Calculated properties

We ran r2SCAN+rVV10 on Bi₂Sr₄O [I4/mmm] and found that its bulk modulus B is 43 GPa. We ran r2SCAN on CrZrP [I4/mmm] and found that its ΔHf is -1.0 eV/atom.